Simulation summary

With r²SCAN, we obtain for Re2N3F3 [C2] (+1.5% uniaxial strain along [001]) a calculated VBM–CBM gap of 0.00 eV.